Q: What does optB88-vdW give for SnPb3STe2Se (space group Pm) (remark: doubtful: it includes the strain energy of another functional's geometry)?
A: The alloy formation enthalpy from the Pmm2 parent compounds SnPb3STe3 and SnPb3SSe3 is 3.822 meV/atom.